formula	symmetry	theory	bulk modulus [GPa]
orthorhombic SrSc4O6	Cmcm	DFT (r2SCAN)	159
monoclinic Pb2WO5	C2/m	DFT (r2SCAN)	35
orthorhombic SrNb8O14	Pbam	DFT (r2SCAN)	190
Fe3TiO8	Immm	DFT (r2SCAN)	163
Hg5Se4S	P3m1	r2SCAN+rVV10	54
CuV2O6	P-1	DFT (r2SCAN)	42
trigonal SrInGeH	P3m1	r2SCAN+rVV10	47
AgBiCl4	P2/c	DFT (r2SCAN)	32
monoclinic CaMo5O8	P2_1/c	DFT (r2SCAN)	182
Pt8Sb	I4/mmm	DFT (r2SCAN)	244
monoclinic C6H6ON2S2	P2_1	r2SCAN+rVV10	13
Ti8O13	R-3	r2SCAN+rVV10	182
orthorhombic Zn2NI	Pnma	r2SCAN+rVV10	68
monoclinic Pb15Ti16ReO48	Cm	DFT (r2SCAN)	71
Pr2Zn6Si3	P-62m	DFT (r2SCAN)	90
orthorhombic InSbSe3	Pnma	r2SCAN+rVV10	30
Mo24AgSi7	Im-3	DFT (r2SCAN)	262
Ra2Y2O5	Pbam	DFT (r2SCAN)	87
Y2Si3O3N4	P21	r2SCAN+rVV10	173
Ca2MgCu2	C2/c	r2SCAN+rVV10	43
monoclinic CaLaMgTaO6	Pc	DFT (r2SCAN)	154
monoclinic CuCdGaS3	Cm	DFT (r2SCAN)	74
hexagonal Sc2O2S	P6_3/mmc	r2SCAN+D4	154
hexagonal Hf2CdN	P6_3/mmc	DFT (r2SCAN)	144
tetragonal ZrTe4	P4/mcc	DFT (r2SCAN)	28
InVO2	C2/m	r2SCAN+U	138
tetragonal Sr6Cd5	I4/mmm	DFT (r2SCAN)	24
tetragonal PbSe2	I4/mcm	r2SCAN+rVV10	54
Ce2Co15Ga2	R-3m	DFT (r2SCAN)	156
triclinic La7Ga16TaO36	P1	DFT (r2SCAN)	136
cubic Sm2Si2O7	Fd-3m	DFT (r2SCAN)	236
cubic Cu2NiMn3O8	P4_332	DFT (r2SCAN)	180